Within HSE06-D3(BJ)//r2SCAN+rVV10, the etch step (*O)2SiF2 + HCl(g) + NH3(g) → (*O)SiClF2 + *OH + NH3(g) (HCl breaking the Si-O back bond, with NH3 as the proton's relay; once the site has reacted with 1 HF) on low-cristobalite SiO₂(101) carrying 4.9 single silanol (≡Si–OH) sites per nm² (1.63 nm² supercell) (remark: r2SCAN+rVV10 missed its lab check on barriers; a higher saddle may lie on the way; the saddle covers only a later part of the step) is found to have a ΔETS vs. isolated reactants of -0.45 eV.